| Formula | Symmetry | Case | Functional | Remark | Result |
|---|---|---|---|---|---|
| BiIn3Se6 | P2_1/m | lead at the indium position (Pb(In)) (site 2 of 3), 1 in 12 | DFT (LDA) | - | computed widest gap near the Fermi level 0.407 eV; computed gap between filled and empty levels 0.000 eV |
| CdS | R3m | neutral interstitial oxygen atom (O(i)), 40-atom cell, S-rich | DFT (LDA) | doubtful: it includes the strain energy of another functional's geometry | defect formation energy -0.45 eV |
| Ag2SeO4 | Fddd | (001) surface, 9.4 Å film | BLYP+D3(BJ) | - | electron affinity 5.11 eV |
| Ca2AlSi(010) | Amm2 | 19.9 Å film | HISS | - | work function 3.41 eV |
| Ag2AlTe3 | Cc | Sb substituting for Te (site 3 of 3), 1 in 18 | r²SCAN+SOC | doubtful: the cells may differ in a second way, such as a distortion that only some of them made, so their differences needn't come from the stated change | density of states within about 0.4 eV of the Fermi level 0.271 states/eV per atom |
| V6SnGe | Pm-3 | gallium at the tin position (Ga(Sn)), 1 in 4 | r²SCAN+SOC | - | density of states within about 0.4 eV of the Fermi level 1.238 states/eV per atom |
| Ra2Si | Fm-3m | (111) surface, 9.3 Å film | DFT-HSE06 | doubtful: the gap is so narrow that the bands may be crossed or inverted | computed smallest direct gap 0.716 eV |
| BaPdNiZn(11-20) | R3m | 8.6 Å film | DFT-PBEsol | - | work function 3.15 eV |
| chalcostibite CuSbS2 | - | ruthenium at the copper position (Ru(Cu)), 1 in 8 | r²SCAN+rVV10 | - | net spin moment of the cell 1 μB; largest spin moment on one atom 0.617 μB |
| Ni3Si | Pm-3m | rhodium at the silicon position (Rh(Si)), 1 in 8 | DFT-PBEsol | - | lattice constant a 3.476 Å; mean distance from the doped site to its 12 nearest neighbours 2.497 Å; change in volume per atom 1.260 % |
| Mg3Pb3Cu4In4 | C2/m | - | DFT-PBEsol | - | mean distance from Mg to its 4 nearest neighbours 2.819 Å; mean distance from Pb to its 4 nearest neighbours 2.789 Å |
| UAu2Al2 | Cmme | - | DFT-PBEsol | not the ground state | density of states within about 0.2 eV of the Fermi level 1.905 states/eV per atom; spin polarisation near the Fermi level 69.55 %; largest spin moment on one atom 2.189 μB |